Formula	Method	Remark	Shortest bond from adsorbate Mo to surface Mo [Å]	Shortest N–Mo bond length between adsorbate and surface [Å]	Shortest Cl–Mo bond length between adsorbate and surface [Å]	Length of the Mo–C bond in the adsorbed state [Å]	Longest C-C bond length in the adsorbate [Å]	Length of the Mo–N bond in the adsorbed state [Å]
Mo((CH3)3CN)Cl2 adsorbed on the Mo(110) surface	rev-vdW-DF2	a bond is so stretched that an adsorbate may be little more than its pieces; some starts fell apart, so it may be short-lived	2.36	2.19	2.53	2.65	1.54	2.09